Calculated properties

bare (0001) face of cobalt, reaction [C6H5N]H* + HfCl4 → [C6H5N]HfCl3* + HCl at a full inhibitor layer of aniline (bound by aniline → C6H6N* + ½ H2; 2.0 per nm²), 1.47 nm² supercell, gas pressure 10 Pa; transition-state theory on optB88-vdW//r2SCAN+rVV10 (remark: not checked against measurements; from a constrained structure, not a true saddle; the separated products may be too high; the true top may be higher; with estimated vibrations); lg(r_net / s⁻¹) per site, competing pathways excluded, T = 150 °C -1.6; lg(r_net / s⁻¹) per site, competing pathways excluded, T = 250 °C 1.2; lg(r_net / s⁻¹) per site, competing pathways excluded, T = 350 °C 3.1